Simulation summary

Q: What does r2SCAN give for a Zn atom (bonded to 4 O; 3.98 Å from the defect) at an O vacancy holding one H (charge +1; as H on metal; the missing O was bonded to 2 In and 2 Zn; nearest metals Zn at 1.8 Å, In at 2.0 Å, In at 2.5 Å, Zn at 2.7 Å and In at 3.5 Å) in amorphous multicomponent oxide with In, Ga and Zn cations in a mole ratio of 2:1:3 (remark: not checked against measurements; a learned potential made the glass; without the cell's charged background, about 0.2 eV higher per unit of positive charge; with the core hole its sign may differ)?
A: The initial-state Zn 1s core-level shift (CLS) from the mean Zn binding energy in the defect-free film is 0.33 eV and the Zn 1s BE shift (initial state only, same atom, defective minus pristine) is 0.18 eV.

Q: What does binary-encounter-Bethe (BEB) theory on Hartree-Fock orbitals with an ωB97M-V threshold give for gaseous Pt(CO)3(NH3) (name: amminetricarbonylplatinum) (remark: not checked against measurements)?
A: The electron-impact total ionization cross section (TICS) at 10 eV is 0.377 Å², the electron-impact total ionization cross section (TICS) at 12 eV is 1.15 Å² and the electron-impact total ionization cross section (TICS) at 15 eV is 2.53 Å².

Task: estimate the RPBE + transition-state theory with a kT/h prefactor result for a near-interface As dangling bond back-bonded to one Al, one Ga and one In in Al2O3/As-terminated In0.5Ga0.5As(001) (1.1 Å into the In0.5Ga0.5As from interface 1, the upper As-terminated (001) face of In0.5Ga0.5As against Al2O3, total charge 0, reaction: As-H + H′2 → As-H′ + HH′) (remark: one path at one site in one model; an end point may not be fully relaxed; more than one step, with one saddle converged; the path dips below its end; not checked against measurements).
Answer: log10 of the ZPE-corrected reverse rate constant in s⁻¹ at 125 °C 7.3 and log10 of the ZPE-corrected reverse rate constant in s⁻¹ at 400 °C 9.8

Q: What does r2SCAN give for a regular Al-O bond near the interface of Al2SiO5 on GaN(0001) (1.1 Å into the amorphous Al2SiO5 from interface 2, the N face, (000-1), of GaN against Al2SiO5, total charge 0, reaction: Al-O + H2 → Al-H + H-O) (remark: one path at one site in one model; the bonds that change differ from those named; not checked against measurements)?
A: The IS energy referenced to the separated reactants, neutral site and gas-phase H2 is 1.50 eV and the ΔE_TS vs. neutral site + H2(g) is 2.80 eV.